Simulation summary

Task: estimate the RPBE//rev-vdW-DF2 result for the reaction Ru(CH2CHCHCH2)(PhEt)* → Ru(CH2CHCCH2)(PhEt)* + H* on Ru(10-15) precovered with 1.2 PhEt per nm² (1.69 nm² cell, PhEt: ethylbenzene).
Answer: energy of the transition state relative to the gas-phase reactant -0.99 eV

Task: estimate the RPBE//rev-vdW-DF2 result for the reaction MoH2(EtCp)2* → MoH2(cyclo[C(CHCH3)CHCHCHCH])(EtCp)* + H* on Mo(110) precovered with 1.7 (EtCp) per nm² (1.75 nm² cell).
Answer: energy of the transition state relative to the gas-phase reactant 0.70 eV and energy of the transition state less that on the clean surface, both relative to the gas 2.39 eV